Task: estimate the r²SCAN result for the (100) surface of Mg2Ru2Sn (P4/mbm) (13.2 Å film).
Answer: E_surf 1.6 J m-2

Q: What does DD-RSH-CAM give for Al2As3In (P1)?
A: The calculated width of the largest electronic gap close to E_F is 1.701 eV and the calculated gap between the highest occupied and lowest unoccupied levels is 1.701 eV.

Q: What does MS-B86bl give for Ru2RhAl3 (P4/mmm)?
A: The N(E) within ~0.4 eV of E_F is 0.567 states/eV per atom.

Task: estimate the PET-OMat-S (machine-learned potential) result for the (110) surface of MoPt2Cu (P4/mmm) (7.8 Å film).
Answer: E_surf 2.2 J m-2